formula; system; functional; remark; result
bare monoclinic ZrO2(-111); ordered monolayer of the phosphonic acid C12H11O3P (R-PO(OH)2 → RPO3H* + H*, R = biphenyl-4-yl, H* on a surface anion), 4.51 molecules per nm², 2 per cell; BEEF-vdW on rev-vdW-DF2 geometries; "this kind of calculation missed its lab check; such changes were mostly too negative; a proton has passed between the heads, so the equation gives their average form"; ΔΦ (vacuum level shift, no band bending) -1.25 eV
unmodified ruthenium (0001); ordered monolayer of the sulfonic acid C10H5F17O3S (R-SO3H → RSO3* + ½ H2, R = 1H,1H,2H,2H-perfluorodecyl), coverage 2.65 molecules nm⁻², 1 per surface cell; BEEF-vdW on rev-vdW-DF2 geometries; "this kind of calculation missed its lab check; such changes were mostly too negative"; work function shift ΔΦ on coating -0.59 eV
adsorbate-free RuO₂(110); ordered monolayer of the sulfonic acid C6H6O3S (R-SO3H → RSO3* + H*, R = phenyl, H* on a surface anion), coverage 3.4 molecules nm⁻², 2 per surface cell; BEEF-vdW on rev-vdW-DF2 geometries; "this kind of calculation missed its lab check; r2SCAN+rVV10's magnetism here may be an artefact; such changes were mostly too negative; without spin, though the layer may be magnetic"; work function shift ΔΦ on coating -0.73 eV
unmodified platinum (111); ordered monolayer of the carboxylic acid C9H18O2 (R-COOH → RCOO* + ½ H2, R = octyl), coverage 3.75 molecules nm⁻², 1 per surface cell; rev-vdW-DF2; "this kind of calculation missed its lab check; such changes were mostly too negative"; work function shift ΔΦ on coating -1.84 eV
bare Al(111); ordered monolayer of the alkyne C14H26 (R-C≡CH → RCC* + ½ H2, R = dodecyl), 4.15 molecules per nm², 2 per cell; r2SCAN+rVV10 on rev-vdW-DF2 geometries; "this kind of calculation missed its lab check; such changes were mostly too negative; a thicker slab binds a little more weakly"; work function shift ΔΦ on coating -1.51 eV
bare rutile SnO2(110); ordered monolayer of the alcohol C12H26O (R-OH → RO* + H*, R = dodecyl, H* on a surface anion), 3.11 molecules per nm², 2 per cell; rev-vdW-DF2; "this kind of calculation missed its lab check; sensitive to the slab's thickness; such changes were mostly too negative"; ΔΦ (vacuum level shift, no band bending) -1.19 eV
unmodified rhodium (111); ordered monolayer of the thiol C11H24OS (R-SH → RS* + ½ H2, R = 11-hydroxyundecyl), coverage 4.02 molecules nm⁻², 1 per surface cell; optB88-vdW on rev-vdW-DF2 geometries; "this kind of calculation missed its lab check; such changes were mostly too negative; noisy by about 0.05 eV"; work function shift ΔΦ on coating -2.09 eV
hydroxylated α-Al₂O₃(11̄02) with terminal and bridging OH densities of 4.1 and 4.1 nm⁻² respectively; ordered monolayer of the aminosilane C14H16F17NSi (O-H* + R-SiMe2(NMe2) → O-SiMe2R* + HNMe2, R = 1H,1H,2H,2H-perfluorodecyl), coverage 2.74 molecules nm⁻², 2 per surface cell; optB88-vdW on rev-vdW-DF2 geometries; "this kind of calculation missed its lab check; such changes were mostly too negative"; ΔΦ (vacuum level shift, no band bending) 1.00 eV
unmodified titanium (0001); ordered monolayer of the amine C18H39N (R-NH2 → RNH2*, R = octadecyl), coverage 5.39 molecules nm⁻², 2 per surface cell; optB88-vdW on rev-vdW-DF2 geometries; "this kind of calculation missed its lab check; r2SCAN+rVV10's magnetism here may be an artefact; such changes were mostly too negative; noisy by about 0.05 eV; without spin, though the layer may be magnetic; its size may be too small, as electrons may leak into the layer"; work function shift ΔΦ on coating -2.89 eV
clean h-La₂O₃(0001) surface; ordered monolayer of the carboxylic acid C19H38O2 (R-COOH → RCOO* + H*, R = octadecyl, H* on a surface anion), coverage 3.74 molecules nm⁻², 2 per surface cell; optB88-vdW on rev-vdW-DF2 geometries; "this kind of calculation missed its lab check; such changes were mostly too negative; includes a rearrangement of the surface"; ΔΦ (vacuum level shift, no band bending) -0.97 eV
bare tetragonal SrTiO3(001), TiO2-ended; ordered monolayer of the thiol C4H10S (R-SH → RS* + H*, R = butyl, H* on a surface anion), 4.95 molecules per nm², 3 per cell; optB88-vdW on rev-vdW-DF2 geometries; "this kind of calculation missed its lab check; such changes were mostly too negative; protons moved, so the layer isn't quite the equation's product"; ΔΦ (vacuum level shift, no band bending) -0.27 eV
adsorbate-free NiAl(110); ordered monolayer of the phosphonic acid C8H19O3P (R-PO(OH)2 → RPO3H* + ½ H2, R = octyl), coverage 4.33 molecules nm⁻², 1 per surface cell; r2SCAN+rVV10 on rev-vdW-DF2 geometries; "this kind of calculation missed its lab check; such changes were mostly too negative"; work function shift ΔΦ on coating -2.03 eV
adsorbate-free TiN(100); ordered monolayer of the sulfonic acid C18H38O3S (R-SO3H → RSO3* + ½ H2, R = octadecyl), coverage 3.2 molecules nm⁻², 2 per surface cell; rev-vdW-DF2; "this kind of calculation missed its lab check; such changes were mostly too negative"; work function shift ΔΦ on coating 0.53 eV
bare WC(0001), ending in W; ordered monolayer of the thiol C6H6S (R-SH → RS* + ½ H2, R = phenyl), coverage 3.42 molecules nm⁻², 1 per surface cell; rev-vdW-DF2; "this kind of calculation missed its lab check; such changes were mostly too negative; a ring has leant over, and binds through its carbons"; work function shift ΔΦ on coating -1.93 eV
adsorbate-free MgO(100); ordered monolayer of the carboxylic acid C11H5F17O2 (R-COOH → RCOO* + H*, R = 1H,1H,2H,2H-perfluorodecyl, H* on a surface anion), coverage 3.25 molecules nm⁻², 2 per surface cell; optB88-vdW on rev-vdW-DF2 geometries; "this kind of calculation missed its lab check; such changes were mostly too negative"; ΔΦ (vacuum level shift, no band bending) 2.42 eV
TiO₂ (anatase, (101) surface, no adsorbates); ordered monolayer of the carboxylic acid C9H18O2 (R-COOH → RCOO* + H*, R = octyl, H* on a surface anion), coverage 3.45 molecules nm⁻², 2 per surface cell; BEEF-vdW on rev-vdW-DF2 geometries; "this kind of calculation missed its lab check; such changes were mostly too negative"; ΔΦ (vacuum level shift, no band bending) -1.15 eV